Simulation summary

## chalcopyrite MgSnP2
GLLB-SC results
hole mass (harmonic mean over directions): 0.337 m_e